{"formula": "baddeleyite-type hafnium oxide", "case": "oxygen self-interstitial complexed with substitutional silicon on the hafnium site, charge 0, on the O site with 4 Hf at 2.14 to 2.25 Å, atom: Si with 5 O at 1.68 to 1.83 Å, part of the defect", "xc": "HSE06 ΔSCF on r2SCAN geometries", "remark": "such values missed their lab check; the frozen core may make Si's shifts 10 to 20% too large", "core-level Si 2p binding-energy shift (relative to Si on Hf's site at charge 0) [eV]": 0.06}
{"formula": "an isolated pair of neutral Si and Au atoms", "case": "lowest electronic state found, spin-unrestricted", "xc": "scalar-relativistic r2SCAN", "expectation value of S² (0.25 Å apart)": 0.76, "expectation value of S² (0.3 Å apart)": 0.75, "expectation value of S² (0.35 Å apart)": 0.76, "expectation value of S² (0.4 Å apart)": 0.76, "expectation value of S² (0.45 Å apart)": 0.76, "expectation value of S² (0.5 Å apart)": 0.76}
{"formula": "(321) twin boundary in WSi2 with the C11b structure", "xc": "r2SCAN meta-GGA", "remark": "not checked against measurements", "work of separation [J/m²]": 3.43}
{"formula": "amorphous SiO2 (OH/Si = 1/6, modeled as Si36O75H6)", "case": "one N2 molecule, at the minimum-energy site of one simulation cell, centre 3.21 Å from the closest atom of the guest-free glass, closest contact N···O = 3.01 Å", "xc": "PBE0-D3(BJ) on r2SCAN+rVV10 geometries", "remark": "not checked against measurements; the glass is a bond-switching model", "solution energy (from the free gas, negative if bound) [eV]": -0.29}
{"formula": "zinc-blende gallium arsenide", "case": "hydrogen at an interstitial site complexed with substitutional tin on the gallium site, charge 0, C3v symmetry, local vibrational mode: the highest of 2, mainly a stretch of Sn-H", "xc": "PBEsol at r2SCAN's lattice", "harmonic wavenumber (64-site cell, one k-point) [cm-1]": 1355}
{"formula": "0.5 ML O(3-fold hollow)/Mo(110)-(2×1)", "case": "C atom (bonded to 3 H and C) of intact adsorbed EtOH, adsorbate coverage of 0.89 per nm²", "xc": "r2SCAN ΔSCF on r2SCAN+rVV10 geometries", "remark": "the hole is probably overscreened in this small cell", "core-level C 1s binding energy (from the Fermi level, calibrated to one measured line) [eV]": 285.80}
{"formula": "reaction [ZnCl3(H2O)]⁻ + Cl⁻ ⇌ [ZnCl4]²⁻ + H2O in aqueous solution", "xc": "LC-ωPBE-D3(BJ)/SMD//B3LYP-D4 with no outer waters", "remark": "the same calculation in ωB97M-V/SMD missed its lab check; the method's mean absolute error on like measurements is 8.8 log units", "log10 of the binding constant at 25 °C": 5.4}
{"formula": "an isolated pair of neutral He and Sr atoms", "case": "lowest electronic state found, relative to the separate atoms", "xc": "scalar-relativistic ωB97M-V", "remark": "not checked against measurements", "interaction energy (0.07 Å apart) [eV]": 9116.6, "interaction energy (0.1 Å apart) [eV]": 5342.4, "interaction energy (0.125 Å apart) [eV]": 3714.3, "interaction energy (0.15 Å apart) [eV]": 2695.9, "interaction energy (0.2 Å apart) [eV]": 1556.6, "interaction energy (0.25 Å apart) [eV]": 992.9}
{"formula": "surface reaction CHCHCO_ads → CCHCO_ads + H_ads on single-crystal Ni(111)", "xc": "optB88-vdW//rev-vdW-DF2", "remark": "the same calculation in rev-vdW-DF2 missed its lab check", "activation barrier from the adsorbed reactant [eV]": 0.73}
{"formula": "a 3-atom Cu cluster on Si(111), with one H on each top Si atom", "case": "lowest form found, unreacted with the surface", "xc": "r2SCAN+rVV10", "remark": "this method missed its lab check; an atom lies within the surface; includes the cost of raising sunken adatoms to the surface; rests on an intact structure that is metastable against reacting with the surface", "binding energy per atom against isolated adatoms (positive if bound) [eV]": 0.14, "energy to detach one atom as an isolated adatom [eV]": 0.66}
{"formula": "zinc-blende Si0.5Ge0.5", "case": "substitutional rhenium on the silicon site, ordered compound, not a random alloy, M_tot(q = +1) = 2 μB, M_tot(q = 0) = 1 μB", "xc": "HSE06 hybrid DFT", "remark": "such values missed their lab check", "emission width at 0 K (electron capture at charge +1) [eV]": 0.09}
{"formula": "(001)-stacked superlattice of perovskite-structured SrTiO3 and BaZrO3", "case": "1 and 1 cation planes in turn, stress-free, space group Pc, pseudocubic axes a ≤ b", "xc": "DFT-LDA", "remark": "not checked against measurements; omits the quantum motion that keeps real SrTiO3 non-polar", "mean polar displacement of Ti along a [Å]": 0.121, "mean polar displacement of Ti along b [Å]": 0.121, "mean polar displacement of Ti along c [Å]": 0.061}